DFT results

PbBi$_{2}$ZnTe$_{5}$ [R3m, #160]
functional: r2SCAN+rVV10
density: 7.34 g/cm³
cohesive energy: 2.82 eV/atom

ScTi$_{3}$N$_{5}$ [Cm, #8]
functional: r²SCAN
density: 4.18 g/cm³
cohesive energy: 6.40 eV/atom

Rb$_{2}$O$_{2}$ [P$\bar{6}$2m, #189]
functional: r²SCAN
density: 4.02 g/cm³
energy above competing phases: 33 meV/atom
cohesive energy: 2.89 eV/atom
measured: Rb2O2 (orthorhombic, Immm): density = 3.8 g/cm³ (298 K)

Sr$_{3}$Ir$_{2}$O$_{9}$ [R$\bar{3}$m, #166]
functional: r2SCAN+rVV10
density: 7.53 g/cm³
energy above competing phases: -4 meV/atom
cohesive energy: 5.28 eV/atom

LiMn2O4 [I41/amd]
functional: r²SCAN
density: 4.35 g/cm³
energy above competing phases: 18 meV/atom
cohesive energy: 4.91 eV/atom
states at Fermi level: 0.43 per eV per atom
measured: LiMn2O4 (spinel, Fd-3m): density = 4.2 g/cm³ (theoretical (X-ray) density)

LiBeSb [F-43m]
functional: r²SCAN
density: 4.50 g/cm³
energy above competing phases: -9 meV/atom
cohesive energy: 2.98 eV/atom

Eu$_{2}$AsI [R$\bar{3}$m, #166]
functional: r2SCAN+rVV10
density: 6.49 g/cm³
energy above competing phases: -50 meV/atom
cohesive energy: 4.00 eV/atom
states at Fermi level: 0.33 per eV per atom

Li$_{2}$Ra$_{2}$AcN$_{3}$ [P3m1, #156]
functional: rev-vdW-DF2
density: 7.04 g/cm³
energy above competing phases: 36 meV/atom
states at Fermi level: 0.31 per eV per atom

Li$_{2}$ScInBr$_{6}$ [P$\bar{3}$, #147]
functional: r2SCAN+rVV10
density: 3.89 g/cm³
energy above competing phases: 33 meV/atom
cohesive energy: 3.49 eV/atom

Sm2Rh15 [C2/m]
functional: PBE
density: 11.22 g/cm³
states at Fermi level: 1.29 per eV per atom

KTaN$_{2}$ [Pna2$_{1}$, #33]
functional: PBE
density: 5.41 g/cm³
cohesive energy: 5.82 eV/atom

SrLaAsTe [R3m, #160]
functional: r2SCAN+rVV10
density: 5.39 g/cm³
energy above competing phases: 73 meV/atom
cohesive energy: 4.80 eV/atom

Rb$_{2}$MoF$_{6}$ [Cmc2$_{1}$, #36]
functional: r2SCAN+U
density: 4.07 g/cm³
energy above competing phases: 10 meV/atom

AcCl$_{2}$F [P6$_{3}$/mmc, #194]
functional: r2SCAN+rVV10
density: 5.26 g/cm³
energy above competing phases: 39 meV/atom
cohesive energy: 5.29 eV/atom

CaCr$_{2}$Se$_{4}$ [Fd$\bar{3}$m, #227]
functional: r²SCAN
density: 4.49 g/cm³
energy above competing phases: 124 meV/atom
cohesive energy: 3.87 eV/atom

Na2BaSi2O6 [P21]
functional: r²SCAN
density: 3.60 g/cm³
energy above competing phases: 8 meV/atom
cohesive energy: 5.64 eV/atom

Sr2FeTaO6 [P4/mbm]
functional: r2SCAN+U
density: 6.73 g/cm³
energy above competing phases: 14 meV/atom

LiH$_{4}$BO$_{4}$ [I$\bar{4}$, #82]
functional: r2SCAN+rVV10
density: 1.81 g/cm³
energy above competing phases: 39 meV/atom
cohesive energy: 4.52 eV/atom
measured: LiH4BO4 (Pbca): density = 1.8 g/cm³ (298 K)

CaCoSi [P4/nmm, #129]
functional: r2SCAN+rVV10
density: 3.75 g/cm³
energy above competing phases: 19 meV/atom
cohesive energy: 4.48 eV/atom
states at Fermi level: 0.48 per eV per atom

CsNaP2S6 [C2]
functional: r2SCAN+rVV10
density: 2.58 g/cm³
energy above competing phases: 3 meV/atom
cohesive energy: 3.51 eV/atom

Li$_{2}$NiMnO$_{4}$ [P2/m, #10]
functional: r2SCAN+U
density: 4.62 g/cm³
energy above competing phases: 37 meV/atom

SBr$_{2}$ [Pnn2, #34]
functional: r2SCAN+D4
density: 3.42 g/cm³
energy above competing phases: 129 meV/atom

LaCrF$_{6}$ [R$\bar{3}$m, #166]
functional: r2SCAN+U
density: 5.20 g/cm³
energy above competing phases: 53 meV/atom

Ta2VC2 [R-3m]
functional: r²SCAN
density: 12.22 g/cm³
energy above competing phases: 65 meV/atom
cohesive energy: 7.79 eV/atom
states at Fermi level: 0.32 per eV per atom

MnNiGe [P4/nmm]
functional: r2SCAN+rVV10
density: 7.83 g/cm³
cohesive energy: 4.45 eV/atom
states at Fermi level: 0.27 per eV per atom

CdAs$_{2}$P$_{2}$ [P2$_{1}$/c, #14]
functional: r²SCAN
density: 4.73 g/cm³
energy above competing phases: 38 meV/atom
cohesive energy: 2.80 eV/atom

CsFeZrTe$_{3}$ [Cmcm, #63]
functional: r²SCAN
density: 5.55 g/cm³
cohesive energy: 3.86 eV/atom
states at Fermi level: 0.384 per eV per atom

KLuMn$_{2}$Te$_{4}$ [Cm, #8]
functional: r²SCAN
density: 5.44 g/cm³
cohesive energy: 3.62 eV/atom

Mn$_{3}$Co$_{6}$Ge$_{2}$As [Immm, #71]
functional: r²SCAN
density: 8.84 g/cm³
energy above competing phases: 9 meV/atom
cohesive energy: 4.31 eV/atom
states at Fermi level: 0.25 per eV per atom

KCr2F6 [I-4m2]
functional: r2SCAN+U
density: 3.33 g/cm³
energy above competing phases: 19 meV/atom

Fe$_{4}$Co$_{3}$Al [R$\bar{3}$m, #166]
functional: r²SCAN
density: 7.69 g/cm³
energy above competing phases: 34 meV/atom
cohesive energy: 4.78 eV/atom
states at Fermi level: 0.32 per eV per atom

NOCl [Pnma]
functional: r2SCAN+rVV10
density: 1.86 g/cm³
energy above competing phases: 115 meV/atom
cohesive energy: 3.06 eV/atom